Within SOGGA, the (11-20) surface of CdHgO2 [R-3m] (3.5 Å film) is found to have an E_surf of 0.39 J/m2.

Within hybrid DFT (HSE06), Mg3SSe2(100) surface [Immm] (slab thickness = 7.6 Å) is found to have an E_surf of 0.75 J/m2.

PdCo6Fe(11-20) surface [P3m1] (slab thickness = 6.3 Å) was studied in PET-OMat-S (machine-learned potential), where its E_surf equals 2.21 J/m2.

Within HISS, the (010) surface of Pb3SeTe2 [C2/c] (20.2 Å film) (remark: doubtful: it includes the strain energy of another functional's geometry) is found to have an E_surf of 0.34 J/m2.